Compound & Symmetry & System & Method & E_vac − E_VBM [eV] \\
\hline
Gd3YV4O16 & C222 & (011) surface & r2SCAN+U & 7.52 \\